Calculated properties

Within r2SCAN meta-GGA, Mo_Si at the 90° Shockley partial in cubic elemental silicon (Si) in Fd-3m, cubic (Burgers vector 1/6⟨112⟩, line along ⟨110⟩, glide plane (111), core structure: glide set, with the single-period reconstruction, one defect per 15.4 Å of line) is found to have a nearest-neighbor distance of Mo at the dislocation core, charge state -1 of 2.31 Å, a q_Löwdin(Mo) at the dislocation core, defect charge q = -1 of 0.25 e, a Hirshfeld magnetic moment of Mo at the dislocation core in charge state -1 of 0.78 Bohr magnetons, a distance from the dislocation core center to the most stable site, q = -1 of 1.7 Å and an excess Voronoi volume of its most stable site in the clean dislocation core, for charge state -1 of 1.1 %.
amorphous BN (sp²-bonded) containing one interstitial Mo atom (charge state q = +1, lowest-energy site per supercell, averaged over supercells) was studied in r2SCAN meta-GGA (remark: this method missed its lab check; the glass is a bond-switching model), where its nearest-neighbor distance of Mo equals 2.09 Å.
Substitutional Mo on the Si site at the Si-core 30° Shockley partial in the basal plane of hexagonal carborundum (SiC) in P6_3mc, hexagonal (4H polytype, Burgers vector 1/3⟨1-100⟩, line along ⟨11-20⟩, glide plane (0001), core structure: glide set, with its core atoms paired along the line, one defect per 12.3 Å of line) was studied in r2SCAN meta-GGA, where its shortest interatomic distance from Mo in the bulk crystal (charge state 0) equals 2.03 Å, its Löwdin charge of Mo in the bulk, charge state 0 equals 0.96 e, its m_Hirshfeld(Mo) in the bulk, q = 0 equals 1.46 Bohr magnetons and its relaxation volume in the bulk, charge state 0 equals 7.7 Å3.
Mo_i in amorphous Al2SiO5 (charge state q = +1, lowest-energy site per supercell, averaged over supercells) was studied in r2SCAN meta-GGA (remark: this method missed its lab check; a learned potential made the glass), where its nearest-neighbor distance of Mo equals 2.19 Å.